DFT results

HSE06-D3//r²SCAN+rVV10 predicts that SiH3 adsorbed on α-cristobalite SiO2(101) with 2.4 OSiMe3 and 2.4 OH per nm² (coverage 0.61 per nm², reacted: split into SiCH5 (with CH3 from the surface, unbound) and H (on Si), 1 Si-H bond opened) (remark: not checked against measurements; one of several forms of this termination; other products may be lower) has a reaction energy for chemisorption from the gas, with reaction at the surface (negative = exothermic) of -0.32 eV.